Computed values

EV93 gives the (11-20) surface of LiDySe2 in R-3m (4.0 Å film) an ionization energy of 4.91 eV.
optB88-vdW predicts that InGa2TeSSe in Cm (remark: doubtful: it includes the strain energy of another functional's geometry) has an energy of mixing from InGa2Te2Se and InGa2S2Se in the Cm structure of 9.524 meV/atom.
RS-DDH gives triclinic Al$_{7}$P$_{4}$Sb$_{2}$As in P1 a theoretical band gap of 1.82 eV.
HSE06 gives triclinic Hf$_{5}$ZrRuS in P1 (remark: doubtful: it includes the strain energy of another functional's geometry) a formation energy of -0.49 eV/atom.